Calculated properties

A (011̄2) slab of barium zincate (BaZnO₂) (P3₁21) was studied in r2SCAN (remark: on (01−12), next to Ba and O), where its dissociative adsorption barrier of gas-phase H₂ (r2SCAN) equals 0.17 eV, its H₂ dissociation barrier relative to the adsorbed molecule at the r2SCAN level equals 0.29 eV and its DFT-r2SCAN transition-state energy for bond cleavage in H₂ equals 0.17 eV. sanmartinite (zinc tungstate) was studied in DD-r2SCANH with spin-orbit coupling, where its theoretical VBM–CBM gap equals 5.04 eV. Within r2SCAN, Ru2NbO6 (Pmmn) (remark: the magnetic order is undecided) is found to have a maximum local magnetic moment of 0.69 μ_B, a spontaneous magnetization of 0.00 T and a magnitude of the spin polarization at the Fermi level of 0.00 %. Ca₂Sc₂O₅ (R3̄m) was studied in r2SCAN+rVV10, where its G equals 56 GPa and its tensile modulus equals 150 GPa. Within r2SCAN+rVV10, Mg₃CdB₁₆ (Pm) is found to have a volume per atom of 9.1 Å3/atom. Pt₄Zn₃Ge₄ (R3̄m) was studied in r2SCAN, where its volume per atom equals 17.0 Å3/atom. a NiIrGe₂(1 1 0) slab (P2₁/c) (nonmagnetic calculation) was studied in r2SCAN+rVV10, where its E_surf equals 2.00 J m⁻². Within the RPA on two polymorphs (on r2SCAN's orbitals), tin monosulfide (SnS) (P2₁3) is found to have a RPA total-energy difference with respect to the other phase (positive if this one is higher) of 52 meV per atom.